Computed values

* tetragonal (P42/nmc) Hf0.5Zr0.5O2 with Ce on 12.5% of the cation sites, clamped to the polar phase's (111) plane at 0% biaxial strain, in its own lowest orientation, one quasi-random Hf14Zr14Ce4O64 cell: DFT (PBEsol) (remark: the same calculation in r2SCAN+rVV10 missed its lab check; the tetragonal cell is distorted, and is tetragonal only on average) orientationally averaged static dielectric constant, clamped cell 40.6, out-of-plane static permittivity at fixed strain, fourfold axis about 55° from the film normal 38.7, minimum principal value of the static relative permittivity tensor at fixed strain 24.1, intermediate principal value of the clamped static dielectric tensor 47.0, maximum principal static dielectric constant, strain-clamped 50.8
* the reaction MoO2I* → MoO2* + I* on Mo(110): rev-vdW-DF2 d(Mo–I) at the transition state for the bond being cleaved 4.12 angstrom, magnitude of the TS imaginary frequency with the slab atoms held fixed 39 cm^-1, Bader charge on the adsorbate in the transition state (net) -2.15 e, zero-point vibrational energy correction to the forward reaction barrier 0.00 eV